Formula; Space group; Theory; Remark; Total magnetic moment per atom [μ_B/atom]
Al₄Sr; I4/mmm, No. 139; r²SCAN+rVV10; -; 0.00
Rh₇Si₆Te₈; P2₁/c, No. 14; r²SCAN+rVV10; -; 0.00
RbAsO₃; R3̄, No. 148; r²SCAN+rVV10; -; 0.00
ThBi₂O₄Se; P4/mmm, No. 123; r²SCAN+D4; -; 0.00
YBi(PO4)2; I-4m2; DFT-r2SCAN; -; 0.00
InPtThGe₂; I4mm, No. 107; r²SCAN+rVV10; -; 0.00
CaNa₂Cl₄; Imma, No. 74; r²SCAN+rVV10; -; 0.00
Mg₂ScCaSi₂; Pmn2₁, No. 31; DFT-r2SCAN; -; 0.00
InNi₆Sb; P4/mmm, No. 123; DFT-r2SCAN; the magnetic order is undecided; 0.03
HfTeO₄; Pca2₁, No. 29; r²SCAN+rVV10; -; 0.00
NbOCl2; C2; r²SCAN+rVV10; -; 0.00
PdLa; Pnma, No. 62; DFT-r2SCAN; -; 0.00
SnScBa; I4/mmm, No. 139; r²SCAN+rVV10; -; 0.00
RuBa₂H₆; Fm3̄m, No. 225; DFT-r2SCAN; -; 0.00
Ga₂CoLaGe; I4mm, No. 107; DFT-r2SCAN; -; 0.00
KAs₄O₆Cl; Fmm2, No. 42; vdW-DF3-opt2; -; 0.00
K2MgTe2; Ibam; r²SCAN+rVV10; -; 0.00
Tl₈Si₃Te₄Se₆; C2, No. 5; r²SCAN+rVV10; -; 0.00
CuPd₂Fe₃Sb₃; Pm, No. 6; DFT-r2SCAN; -; 0.36
Ti₅Te₂S₂; C2/m, No. 12; r²SCAN+rVV10; -; 0.00
YOBr; Pmmn, No. 59; r²SCAN+rVV10; -; 0.00
Nb₂Ba₅O₁₀; C2, No. 5; BEEF-vdW; -; 0.00
dolomite CaMgC₂O₆; R3̄, No. 148; r²SCAN+rVV10; -; 0.00
TlPd₂Y₅; I4/mcm, No. 140; DFT-r2SCAN; -; 0.09